Relaxed structures from a DFT study of interstitial O near the interface of ZrO2/SiO2 on Si(001)

They can include metastable forms and reference structures, such as a clean host or a free molecule. Learned potentials proposed many of the starting structures, and made any amorphous part.

A periodic cell (H4O131Si122Zr33), relaxed in r2SCAN:
290
Lattice="10.8885 0 0 0 10.8885 0 1.0815 -0.3679 38.1182" pbc="T T T"
O 2.87 2.726 0.177
O 8.338 8.129 0.214
Si 4.055 3.846 0.309
Si 9.491 9.275 0.31
Si 1.609 1.727 0.449
Si 2.018 7.034 0.41
Si 4.108 9.384 0.444
Si 7.206 6.993 0.483
Si 7.532 1.794 0.618
Si 9.195 3.577 0.645
Si 2.837 0.047 1.646
Si 0.258 8.137 1.58
Si 5.688 2.775 1.687
Si 3.051 5.454 1.75
Si 8.506 0.018 1.762
Si 8.304 5.396 1.799
Si 5.648 8.199 1.763
Si 0.119 2.763 1.886
Si 4.282 1.374 3.008
Si 9.785 6.789 3.021
Si 1.543 9.526 3.033
Si 1.577 4.156 3.101
Si 7.045 9.571 3.079
Si 9.802 1.298 3.234
Si 6.939 4.111 3.181
Si 4.36 6.805 3.153
Si 5.64 0.024 4.416
Si 2.94 2.735 4.409
Si 2.927 8.186 4.417
Si 8.413 8.163 4.4
Si 8.36 2.712 4.469
Si 0.221 5.487 4.465
Si 0.271 10.833 4.53
Si 5.657 5.467 4.564
Si 1.619 1.37 5.824
Si 6.991 1.365 5.811
Si 4.261 4.081 5.833
Si 9.744 4.091 5.809
Si 1.575 6.843 5.81
Si 7.068 6.834 5.839
Si 4.296 9.54 5.798
Si 9.743 9.496 5.828
Si 8.369 -0.003 7.145
Si 2.961 0.015 7.196
Si 0.223 2.725 7.166
Si 5.645 2.729 7.171
Si 8.402 5.448 7.198
Si 2.916 5.47 7.165
Si 0.214 8.157 7.196
Si 5.671 8.188 7.173
Si 9.723 1.359 8.511
Si 1.569 4.113 8.527
Si 7.007 4.081 8.533
Si 4.3 6.806 8.527
Si 1.577 9.526 8.535
Si 7.035 9.546 8.539
Si 4.323 1.378 8.559
Si 9.752 6.806 8.573
Si 5.7 0.023 9.906
Si 11.062 -0.024 9.867
Si 8.353 2.704 9.889
Si 2.961 2.782 9.873
Si 5.654 5.443 9.898
Si 11.104 5.44 9.922
Si 2.956 8.176 9.893
Si 8.374 8.175 9.915
Si 1.566 1.379 11.113
Si 9.688 4.082 11.235
Si 4.358 9.534 11.235
Si 7.032 1.357 11.327
Si 4.322 4.101 11.312
Si 1.589 6.817 11.257
Si 6.994 6.813 11.261
Si 9.71 9.534 11.307
Si 2.971 0.083 12.441
Si 11.064 2.653 12.475
Si 2.968 5.51 12.645
Si 8.342 5.458 12.618
Si 11.113 8.17 12.62
Si 8.332 -0.041 12.738
Si 5.681 2.725 12.701
Si 5.683 8.179 12.67
Si 1.532 4.037 13.755
Si 1.671 9.605 13.786
Si 4.282 1.308 13.976
Si 9.786 1.323 13.972
Si 9.735 6.813 13.977
Si 7.015 4.118 14.075
Si 4.256 6.915 14.087
Si 7.001 9.48 14.197
Si 2.625 2.511 15.111
Si 10.941 5.181 15.118
Si 0.559 0.18 15.205
Si 8.73 2.966 15.238
Si 3.277 8.766 15.262
Si 5.093 10.395 15.287
Si 5.848 5.763 15.357
Si 8.238 7.845 15.502
O 1.569 1.384 15.658
O 9.849 4.081 15.728
O 7.059 6.762 15.813
H 0.845 5.809 16.198
O 3.056 3.327 16.45
O 8.177 2.193 16.57
O 11.193 10.237 16.601
H 5.368 -0.062 16.688
O 2.481 8.634 16.725
O 5.101 5.414 16.765
O 8.905 8.108 16.989
Si 1.278 9.351 17.572
O 6.476 3.571 17.939
Si 2.583 3.383 17.997
O 10.02 5.921 18.02
Si 7.857 2.733 18.062
O 1.062 3.986 18.111
Si 5.302 4.659 18.17
Si 9.775 7.511 18.233
O 11.217 8.245 18.271
O 2.657 1.9 18.611
O 9.223 3.485 18.554
O 3.819 4.208 18.681
Si 10.499 4.509 18.68
O 1.967 10.255 18.723
O 7.446 1.53 19.032
O 5.919 5.591 19.343
Si 2.057 0.752 19.559
O 8.987 7.746 19.66
O 11.446 1.252 19.947
O 6.634 10.11 20.028
Si 7.522 0.567 20.312
O 10.733 4.77 20.252
O 9.112 0.254 20.499
O 2.938 0.565 20.898
Si 6.367 5.207 20.855
Si 10.38 1.024 21.116
O 7.82 4.564 21.116
Si 9.186 8.01 21.255
Zr 5.957 8.823 21.355
O 5.29 4.153 21.494
O 6.345 6.67 21.571
O 10.377 8.964 21.591
O 7.067 1.225 21.709
O 3.256 5.748 21.743
O 10.02 2.414 21.935
Zr 9.719 4.472 21.864
O 4.11 8.231 21.963
O 9.32 6.612 22.122
O 7.846 8.603 22.071
O 2.857 3.137 22.208
O 1.518 7.648 22.243
Si 3.9 4.355 22.26
O 11.032 0.28 22.406
Si 2.996 7.166 22.461
O 5.329 10.311 22.64
Zr 3.157 1.018 22.819
O 11.294 4.816 23.205
Zr 0.662 9.214 23.186
Zr 7.572 6.64 23.393
O 2.553 9.947 23.358
Zr 6.581 0.857 23.611
O 4.891 1.963 23.671
O 1.606 1.803 23.819
O 3.859 4.577 23.918
O 6.457 5.013 23.925
Zr 10.425 1.533 24.05
O 8.85 4.872 24
O 8.408 2.001 24.082
O 3.323 7.188 24.129
O 5.871 7.62 24.128
Zr 1.848 3.825 24.225
Zr 4.412 9.197 24.216
Zr 10.414 6.016 24.824
O 11.444 7.829 24.771
O 10.632 10.596 24.834
O 8.712 7.458 24.864
O 6.226 10.142 24.967
Zr 7.508 3.624 25.133
Zr 5.02 5.935 25.094
O 3.707 0.308 25.162
O 10.983 3.093 25.337
O 6.583 1.677 25.635
O 1.371 5.465 25.561
Zr 4.533 2.203 25.82
O 2.706 3.024 25.988
O 5.581 4.012 26.065
Zr 2.121 7.308 26.128
O 3.718 8.747 26.136
O 6.694 6.266 26.448
O 3.74 6.022 26.635
O 8.577 9.774 26.607
O 9.77 5.995 26.709
Zr 6.769 -0.243 26.866
Zr 8.28 7.599 26.879
Zr 10.502 10.39 26.905
O 1.465 0.786 27.002
O 7.996 3.751 27.041
O 1.286 9.124 26.995
Zr 3.027 10.46 27.023
O 9.922 1.456 27.116
Zr 0.942 2.737 27.243
O 4.712 0.875 27.456
O 6.491 8.814 27.715
Zr 6.497 4.916 28.046
O 9.979 7.98 28.102
O 1.839 6.845 28.186
O 7.268 1.125 28.303
O 10.388 3.929 28.337
O 2.26 3.748 28.448
Zr 8.891 2.477 28.498
O 4.909 3.672 28.63
Zr 3.35 5.471 28.635
O 8.026 6.209 28.693
Zr 9.964 5.891 28.874
O 5.199 6.394 28.988
O 2.795 9.667 29.005
O 10.627 10.346 29.017
Zr 0.839 8.528 29.134
Zr 5.609 1.852 29.372
O 0.856 1.905 29.546
O 7.32 3.461 29.565
Zr 5.785 8.322 29.584
O 5.399 10.494 29.808
O 3.706 1.508 30.02
O 10.994 7.001 30.287
O 9.208 1.786 30.428
Zr 2.339 2.983 30.377
O 2.8 5.157 30.51
O 7.369 8.268 30.646
Zr 3.58 10.36 30.684
Zr 10.909 0.48 30.765
O 9.588 4.586 30.988
O 4.42 8.502 31.092
O 0.97 9.396 31.055
O 5.921 2.346 31.432
Zr 8.034 3.137 31.534
O 7.142 5.879 31.708
O 1.941 0.932 31.78
O 1.122 3.705 31.936
O 3.651 3.471 32.145
Si 10.63 4.511 32.218
Si 7.677 8.555 32.209
Zr 11.152 7.93 32.365
O 9.958 0.133 32.524
O 6.875 4.604 32.51
O 2.425 7.265 32.476
O 9.151 8.017 32.493
O 7.481 10.129 32.473
Zr 2.602 5.244 32.649
Si 4.887 2.599 32.681
O 11.233 5.875 32.815
O 7.924 1.78 32.928
O 3.155 9.895 32.891
O 4.224 1.165 33.081
O 4.771 6.057 33.135
O 6.44 7.874 33.122
Si 8.49 0.299 33.176
Si 2.716 0.538 33.175
Si 6.42 6.149 33.217
Zr 4.073 8.061 33.231
O 9.834 3.613 33.339
O 5.45 3.276 34.052
O 11.274 8.764 34.168
O 1.895 0.833 34.5
O 2.463 5.227 34.617
O 7.308 5.969 34.582
O 8.331 0.08 34.788
Si 10.016 3.475 34.992
O 3.426 7.639 35.071
O 11.54 2.929 35.349
O 8.826 2.535 35.527
O 9.659 4.957 35.525
O 9.317 7.532 35.456
O 3.508 2.529 35.554
Si 5.137 2.777 35.579
Si 8.527 6.133 35.644
Si 10.813 8.181 35.595
O 6.237 1.559 35.737
Si 1.97 1.969 35.667
Si 2.458 6.456 35.668
Si 7.853 1.255 35.797
O 11.847 6.994 35.963
O 5.463 3.788 36.823
O 10.866 9.254 36.842
O 1.887 1.245 37.117
O 2.883 5.866 37.123
O 7.845 6.07 37.123
O 8.179 0.771 37.293
H 5.831 9.588 37.348
H 10.768 3.626 37.436
O 4.11 7.875 38.092

A periodic cell (H4O131Si122Zr33), relaxed in r2SCAN:
290
Lattice="10.8885 0 0 0 10.8885 0 1.0815 -0.3679 38.1182" pbc="T T T"
O 2.984 8.224 0.012
O 8.296 8.121 0.225
O 2.811 2.691 0.318
Si 9.453 9.264 0.31
Si 1.974 7.008 0.422
Si 1.537 1.691 0.514
Si 7.166 6.979 0.481
Si 4.057 9.37 0.483
Si 7.461 1.795 0.607
Si 3.969 3.817 0.591
Si 9.133 3.563 0.667
Si 0.207 8.112 1.592
Si 2.778 0.014 1.698
Si 8.437 0.007 1.748
Si 5.652 2.719 1.805
Si 8.244 5.38 1.819
Si 5.599 8.171 1.778
Si 10.928 2.742 1.927
Si 2.937 5.465 1.874
Si 9.729 6.77 3.041
Si 4.221 1.324 3.081
Si 1.485 9.492 3.068
Si 6.993 9.552 3.09
Si 1.48 4.13 3.175
Si 6.905 4.097 3.237
Si 4.309 6.807 3.207
Si 9.722 1.272 3.256
Si 8.361 8.149 4.418
Si 5.592 -0.016 4.462
Si 2.879 2.714 4.454
Si 8.315 2.694 4.516
Si 0.14 5.474 4.518
Si 2.876 8.178 4.466
Si 0.207 10.813 4.547
Si 5.605 5.453 4.602
Si 6.939 1.344 5.843
Si 1.523 6.824 5.843
Si 4.246 9.519 5.848
Si 1.557 1.345 5.854
Si 4.209 4.063 5.865
Si 9.686 4.072 5.861
Si 7.02 6.822 5.866
Si 9.69 9.476 5.853
Si 2.91 0.003 7.229
Si 8.323 -0.02 7.173
Si 5.596 2.712 7.199
Si 11.065 2.709 7.202
Si 8.347 5.436 7.234
Si 2.868 5.453 7.196
Si 11.054 8.143 7.222
Si 5.626 8.168 7.209
Si 9.678 1.341 8.539
Si 4.276 1.365 8.587
Si 1.526 4.097 8.557
Si 6.956 4.065 8.562
Si 4.255 6.787 8.555
Si 9.707 6.792 8.599
Si 1.53 9.51 8.561
Si 6.992 9.531 8.566
Si 5.659 0.012 9.928
Si 11.02 -0.037 9.891
Si 8.311 2.692 9.911
Si 2.922 2.771 9.901
Si 5.61 5.428 9.926
Si 11.063 5.428 9.945
Si 2.915 8.163 9.915
Si 8.335 8.165 9.939
Si 1.529 1.365 11.131
Si 6.994 1.345 11.347
Si 4.284 4.088 11.338
Si 9.649 4.068 11.253
Si 1.552 6.806 11.277
Si 6.956 6.801 11.28
Si 4.32 9.52 11.253
Si 9.672 9.523 11.329
Si 2.938 0.072 12.457
Si 11.03 2.643 12.489
Si 8.308 5.448 12.631
Si 11.08 8.164 12.637
Si 5.648 2.715 12.72
Si 2.934 5.502 12.662
Si 5.65 8.171 12.686
Si 8.299 -0.049 12.757
Si 1.501 4.027 13.765
Si 1.641 9.597 13.803
Si 4.252 1.293 13.988
Si 9.759 1.313 13.985
Si 9.704 6.803 13.985
Si 6.985 4.109 14.088
Si 4.226 6.905 14.098
Si 6.971 9.472 14.212
Si 2.601 2.505 15.117
Si 10.917 5.177 15.124
Si 0.535 0.177 15.222
Si 8.708 2.963 15.24
Si 3.253 8.755 15.271
Si 5.064 10.385 15.302
Si 5.823 5.758 15.364
Si 8.214 7.837 15.508
O 1.541 1.386 15.673
O 9.824 4.078 15.732
O 7.034 6.756 15.822
H 0.826 5.81 16.197
O 3.054 3.33 16.443
O 8.161 2.188 16.57
O 11.175 10.233 16.617
H 5.335 -0.07 16.703
O 2.46 8.619 16.732
O 5.075 5.413 16.77
O 8.891 8.102 16.988
Si 1.264 9.342 17.581
O 6.481 3.587 17.94
Si 2.585 3.378 17.991
O 10.008 5.913 18.011
Si 7.854 2.738 18.06
O 1.062 3.979 18.099
Si 5.296 4.663 18.175
Si 9.763 7.502 18.23
O 11.204 8.235 18.276
O 2.665 1.888 18.586
O 9.229 3.474 18.55
O 3.817 4.199 18.687
Si 10.501 4.505 18.671
O 1.962 10.245 18.725
O 7.435 1.531 19.02
O 5.915 5.606 19.338
Si 2.07 0.748 19.547
O 8.975 7.741 19.654
O 0.579 1.264 19.942
O 6.66 10.102 20.007
O 10.751 4.776 20.237
Si 7.542 0.562 20.29
O 9.135 0.26 20.462
Si 6.394 5.216 20.839
O 2.962 0.564 20.878
Si 10.392 1.03 21.101
O 7.848 4.57 21.082
Si 9.207 8.016 21.242
Zr 5.986 8.822 21.34
O 5.326 4.156 21.481
O 6.383 6.678 21.557
O 10.41 8.961 21.555
O 7.098 1.223 21.687
O 3.288 5.749 21.723
Zr 9.739 4.476 21.849
O 10.038 2.421 21.918
O 4.137 8.234 21.939
O 9.344 6.619 22.11
O 7.875 8.618 22.067
O 2.888 3.14 22.183
Si 3.933 4.356 22.241
O 1.546 7.648 22.22
O 11.028 0.277 22.394
Si 3.024 7.167 22.438
O 5.345 10.323 22.612
Zr 3.191 1.018 22.795
O 11.325 4.825 23.177
Zr 0.688 9.215 23.162
O 2.575 9.949 23.33
Zr 7.606 6.655 23.386
Zr 6.612 0.861 23.585
O 4.925 1.977 23.636
O 1.634 1.802 23.786
O 3.892 4.576 23.899
O 6.49 5.026 23.9
Zr 10.455 1.532 24.039
O 8.884 4.881 23.982
O 8.441 1.998 24.062
O 3.356 7.19 24.104
O 5.899 7.633 24.101
Zr 1.873 3.828 24.191
Zr 4.439 9.201 24.186
O 11.482 7.836 24.747
Zr 10.453 6.024 24.8
O 8.757 7.472 24.845
O 10.674 10.601 24.828
O 6.269 10.146 24.928
O 3.745 0.314 25.119
Zr 7.543 3.629 25.108
Zr 5.053 5.944 25.069
O 11.019 3.103 25.309
O 1.413 5.472 25.529
O 6.61 1.685 25.605
Zr 4.563 2.228 25.765
O 2.736 3.033 25.958
O 5.616 4.023 26.035
Zr 2.154 7.315 26.105
O 3.749 8.754 26.102
O 6.739 6.285 26.416
O 3.782 6.036 26.616
O 8.623 9.788 26.582
O 9.831 6.021 26.69
Zr 6.822 -0.231 26.819
Zr 8.334 7.611 26.862
Zr 10.542 10.415 26.902
O 1.509 0.801 26.987
O 8.04 3.772 27
O 1.323 9.143 26.969
Zr 3.066 10.473 26.983
O 9.971 1.476 27.107
Zr 0.982 2.757 27.219
O 4.738 0.902 27.41
O 6.519 8.831 27.659
Zr 6.549 4.94 28.014
O 10.026 8.009 28.087
O 1.872 6.852 28.157
O 7.318 1.135 28.267
O 10.444 3.95 28.3
O 2.308 3.768 28.426
Zr 8.939 2.503 28.504
O 4.947 3.697 28.596
Zr 3.399 5.491 28.615
O 8.091 6.217 28.662
Zr 10.034 5.912 28.859
O 5.246 6.422 28.972
O 2.859 9.648 28.955
O 10.665 10.371 29.027
Zr 0.896 8.559 29.109
Zr 5.63 1.847 29.265
O 0.931 1.917 29.531
O 7.382 3.528 29.509
Zr 5.813 8.374 29.531
O 5.402 10.5 29.746
O 3.742 1.508 30.016
O 11.078 7.041 30.264
O 9.294 1.883 30.407
Zr 2.39 3.003 30.354
O 2.845 5.174 30.496
O 7.449 8.3 30.518
Zr 3.572 10.359 30.659
Zr 10.929 0.538 30.759
O 9.698 4.644 30.927
O 1.103 9.435 31.029
O 4.476 8.535 31.086
O 5.976 2.327 31.265
Zr 7.995 3.349 31.521
O 2.005 0.951 31.808
O 1.189 3.705 31.938
O 3.737 3.488 32.129
O 7.178 5.143 32.06
Si 7.784 8.53 32.082
Si 10.705 4.542 32.183
Zr 11.255 7.96 32.329
O 9.254 7.993 32.361
O 7.525 10.081 32.441
O 9.972 0.126 32.507
Si 4.969 2.553 32.509
O 2.508 7.288 32.469
Zr 2.681 5.253 32.638
O 7.988 1.822 32.759
O 11.331 5.902 32.77
O 6.599 7.725 32.937
O 3.26 9.927 32.912
Si 8.479 0.34 33.102
O 4.298 1.229 33.139
O 4.842 6.054 33.05
Si 2.794 0.566 33.195
Si 6.499 6.055 33.181
Zr 4.16 8.059 33.194
O 9.873 3.693 33.319
O 6.042 3.221 33.575
O 11.28 8.785 34.149
O 1.991 0.862 34.533
O 5.306 3.981 34.578
O 2.494 5.244 34.601
O 7.349 5.896 34.569
O 8.201 0.196 34.717
Si 10.043 3.511 34.968
O 3.511 7.623 35.048
O 11.541 2.919 35.357
O 9.333 7.529 35.43
O 8.817 2.6 35.472
O 9.722 4.982 35.548
Si 8.554 6.123 35.638
Si 10.827 8.189 35.574
O 6.19 1.767 35.747
Si 1.971 1.978 35.719
O 3.488 2.596 35.708
Si 2.505 6.473 35.653
Si 7.794 1.37 35.754
Si 5.074 2.955 35.865
O 11.9 7.036 35.936
O 10.841 9.241 36.844
O 2.887 5.861 37.117
O 7.849 6.068 37.106
O 8.106 0.854 37.248
O 1.852 1.232 37.158
O 5.415 3.861 37.159
H 5.772 9.589 37.389
H 10.718 3.6 37.459

A periodic cell (H4O131Si122Zr33, charge -1, net moment 1 μB), relaxed in r2SCAN:
290
Lattice="10.8885 0 0 0 10.8885 0 1.0815 -0.3679 38.1182" pbc="T T T"
O 2.835 2.723 0.235
O 8.302 8.134 0.25
Si 4.016 3.845 0.278
Si 9.468 9.262 0.265
Si 1.561 1.724 0.398
Si 1.96 6.985 0.363
Si 7.17 6.976 0.37
Si 4.059 9.352 0.379
Si 7.513 1.799 0.536
Si 9.183 3.578 0.591
Si 2.801 0.028 1.605
Si 0.224 8.115 1.576
Si 8.467 0.016 1.725
Si 5.665 2.761 1.661
Si 8.265 5.386 1.746
Si 5.615 8.175 1.706
Si 3.011 5.439 1.753
Si 0.077 2.749 1.869
Si 4.25 1.354 2.965
Si 9.74 6.769 2.987
Si 1.512 9.514 3.005
Si 7.009 9.551 3.025
Si 1.541 4.132 3.081
Si 6.913 4.103 3.145
Si 4.331 6.801 3.121
Si 9.759 1.286 3.208
Si 5.61 0.006 4.387
Si 2.913 2.712 4.393
Si 0.18 5.468 4.449
Si 8.375 8.149 4.378
Si 2.899 8.178 4.403
Si 8.327 2.706 4.456
Si 5.626 5.454 4.539
Si 0.235 10.819 4.508
Si 6.958 1.348 5.787
Si 1.585 1.352 5.806
Si 4.234 4.065 5.81
Si 9.713 4.077 5.798
Si 1.544 6.826 5.786
Si 7.034 6.82 5.818
Si 4.269 9.53 5.78
Si 9.711 9.479 5.805
Si 8.34 -0.019 7.134
Si 2.932 0 7.187
Si 5.616 2.712 7.161
Si 11.083 2.71 7.16
Si 8.37 5.436 7.191
Si 2.887 5.452 7.153
Si 11.072 8.141 7.184
Si 5.642 8.174 7.164
Si 9.695 1.342 8.501
Si 1.543 4.097 8.52
Si 6.979 4.064 8.524
Si 4.272 6.79 8.515
Si 1.549 9.509 8.524
Si 7.008 9.529 8.531
Si 4.293 1.364 8.551
Si 9.724 6.791 8.565
Si 5.674 0.008 9.904
Si 11.036 -0.039 9.864
Si 8.329 2.689 9.889
Si 2.934 2.767 9.877
Si 5.626 5.427 9.896
Si 11.077 5.424 9.922
Si 2.93 8.161 9.89
Si 8.347 8.158 9.916
Si 1.539 1.361 11.114
Si 9.664 4.064 11.239
Si 4.335 9.516 11.234
Si 7.007 1.341 11.327
Si 4.298 4.087 11.314
Si 1.567 6.801 11.254
Si 6.97 6.792 11.264
Si 9.687 9.518 11.305
Si 2.946 0.066 12.448
Si 11.041 2.636 12.49
Si 8.315 5.433 12.633
Si 11.091 8.152 12.622
Si 8.311 -0.057 12.742
Si 5.661 2.713 12.709
Si 2.945 5.498 12.653
Si 5.662 8.162 12.677
Si 1.514 4.024 13.764
Si 1.65 9.586 13.79
Si 4.259 1.294 13.977
Si 9.761 1.303 13.984
Si 9.717 6.792 13.976
Si 6.991 4.094 14.1
Si 4.236 6.902 14.097
Si 6.987 9.46 14.201
Si 2.611 2.506 15.133
Si 10.922 5.165 15.134
Si 0.539 0.159 15.222
Si 8.705 2.932 15.278
Si 3.26 8.759 15.277
Si 5.082 10.386 15.288
Si 5.823 5.748 15.387
Si 8.236 7.827 15.519
O 1.547 1.373 15.634
O 9.827 4.061 15.707
O 7.047 6.749 15.79
H 0.832 5.8 16.202
O 3.042 3.309 16.465
O 8.178 2.155 16.604
O 11.19 10.224 16.611
H 5.364 -0.064 16.683
O 2.476 8.643 16.73
O 5.078 5.428 16.787
O 8.914 8.085 16.983
Si 1.278 9.353 17.61
O 6.489 3.59 17.873
Si 2.579 3.367 18.031
O 10.024 5.906 18.011
Si 7.85 2.732 18.104
O 1.062 3.984 18.108
Si 5.313 4.657 18.199
Si 9.776 7.492 18.257
O 11.221 8.224 18.259
O 9.233 3.478 18.537
O 2.649 1.881 18.622
O 3.829 4.189 18.683
Si 10.503 4.506 18.72
O 1.969 10.261 18.738
O 7.389 1.571 19.091
O 5.947 5.577 19.353
Si 2.071 0.746 19.622
O 8.985 7.751 19.655
O 0.571 1.242 19.987
O 6.629 10.125 20.063
O 10.749 4.778 20.267
Si 7.512 0.58 20.37
O 9.115 0.292 20.465
O 2.966 0.56 20.933
Si 6.414 5.223 20.883
O 7.861 4.556 21.087
Si 10.37 1.035 21.151
Si 9.217 8.03 21.26
Zr 5.977 8.846 21.435
O 5.323 4.178 21.505
O 10.441 8.962 21.525
O 6.413 6.697 21.56
O 3.281 5.755 21.736
O 7.097 1.214 21.778
O 4.116 8.234 21.845
O 10.03 2.439 21.939
Zr 9.745 4.486 21.925
O 9.341 6.626 22.107
O 7.907 8.642 22.092
O 2.909 3.138 22.225
O 1.544 7.655 22.231
Si 3.931 4.373 22.281
O 10.969 0.27 22.444
Si 3.028 7.188 22.436
O 5.339 10.334 22.705
Zr 3.202 1.033 22.89
O 11.331 4.836 23.215
Zr 0.676 9.207 23.192
Zr 7.628 6.692 23.429
O 2.559 9.943 23.36
Zr 6.611 0.863 23.714
O 4.932 1.992 23.71
O 1.607 1.809 23.804
O 3.881 4.616 23.926
O 6.501 5.062 23.904
O 8.888 4.893 23.996
Zr 10.435 1.53 24.114
O 8.432 2.018 24.108
O 3.375 7.232 24.099
O 5.906 7.686 24.078
Zr 1.875 3.833 24.251
Zr 4.421 9.236 24.273
O 11.475 7.814 24.76
Zr 10.435 6.008 24.891
O 8.76 7.481 24.896
O 10.623 10.583 24.853
O 3.707 0.34 25.136
Zr 5.067 5.968 25.084
O 6.212 10.166 25.072
Zr 7.526 3.648 25.165
O 11.003 3.126 25.346
O 1.412 5.475 25.586
O 6.607 1.714 25.676
Zr 4.572 2.231 25.88
O 2.73 3.027 25.985
O 5.603 4.046 26.026
Zr 2.158 7.324 26.134
O 3.733 8.774 26.151
O 6.745 6.26 26.423
O 3.796 6.044 26.618
O 9.773 5.979 26.749
O 8.549 9.779 26.68
Zr 8.292 7.621 26.942
Zr 10.475 10.423 26.942
O 1.454 0.81 26.956
O 1.28 9.143 26.969
Zr 2.999 10.483 27.029
Zr 6.704 10.574 27.028
O 9.919 1.488 27.125
O 8.025 3.775 27.053
Zr 0.949 2.76 27.285
O 4.714 0.855 27.458
O 6.472 8.71 27.757
Zr 6.524 4.915 28.053
O 10.023 7.964 28.11
O 1.943 6.897 28.172
O 7.287 1.139 28.33
O 2.295 3.776 28.432
O 10.408 3.954 28.37
O 4.94 3.624 28.54
Zr 8.911 2.487 28.58
Zr 3.406 5.494 28.635
O 8.012 6.274 28.745
Zr 9.969 5.9 28.942
O 5.272 6.347 29.034
O 2.812 9.687 28.963
O 10.641 10.366 29.012
Zr 0.879 8.549 29.112
Zr 5.629 1.855 29.397
O 0.904 1.897 29.465
O 7.328 3.501 29.574
Zr 6.038 8.232 29.761
O 5.456 10.482 29.753
O 3.737 1.494 30.04
O 11.135 6.979 30.25
O 7.868 8.908 30.165
Zr 2.347 2.978 30.367
O 9.282 1.868 30.455
O 2.863 5.129 30.49
Zr 3.654 10.299 30.648
Zr 10.901 0.527 30.757
O 9.55 4.728 30.956
O 1.051 9.441 31.002
O 4.535 8.528 31.111
O 5.873 2.435 31.427
Zr 7.892 3.351 31.641
O 6.917 7.287 31.712
Si 7.991 8.556 31.746
O 1.919 0.996 31.784
O 1.068 3.738 31.823
O 3.566 3.422 32.179
Si 10.624 4.581 32.157
O 6.92 4.864 32.311
O 9.384 8.022 32.261
Zr 11.357 7.956 32.33
O 2.453 7.277 32.405
O 9.915 0.115 32.481
O 7.521 9.906 32.531
Zr 2.681 5.301 32.601
Si 4.853 2.628 32.682
O 11.252 5.898 32.82
O 7.835 1.732 32.866
O 4.696 6.016 32.89
O 3.151 9.912 32.85
Si 8.423 0.25 33.1
Si 2.73 0.55 33.132
O 4.245 1.182 33.128
Si 6.397 6.31 33.078
O 9.801 3.665 33.282
Zr 4.126 8.081 33.362
O 5.962 7.795 33.864
O 5.413 3.339 34.048
O 11.356 8.756 34.189
O 7.457 5.931 34.384
O 1.916 0.83 34.483
O 2.405 5.162 34.608
O 8.305 0.097 34.745
Si 9.999 3.51 34.917
O 3.295 7.596 35.15
O 11.504 2.919 35.322
O 9.317 7.569 35.446
O 8.808 2.579 35.491
Si 5.11 2.807 35.541
O 9.7 4.972 35.533
Si 8.545 6.147 35.512
Si 1.947 1.983 35.609
O 3.488 2.543 35.602
Si 2.367 6.38 35.647
Si 10.827 8.159 35.562
Si 7.837 1.29 35.704
O 6.219 1.608 35.738
O 11.772 6.934 36.044
O 5.422 3.805 36.828
O 10.871 9.246 36.836
O 7.835 6.081 37.023
O 1.841 1.269 37.093
O 2.801 5.774 37.135
O 8.162 0.798 37.228
H 5.766 9.55 37.279
H 10.799 3.64 37.408
O 4.056 7.831 38.1
